Simulation summary

Calculations on RuF* + * → Ru* + F* on Ru(0001), with * a surface site with r²SCAN+rVV10//rev-vdW-DF2 (remark: the same calculation in rev-vdW-DF2 missed its lab check) yield an activation energy (E_a) relative to the adsorbed reactant state of 1.07 eV.
Calculations on dissociation of adsorbed Ni(cyclo[C(CHCH3)CHCHCHCH]) into Ni* and cyclo[C(CHCH3)CHCHCHCH]* on Ni(111) with optB88-vdW//rev-vdW-DF2 (remark: the same calculation in rev-vdW-DF2 missed its lab check) yield an activation energy (E_a) relative to the adsorbed reactant state of 0.32 eV.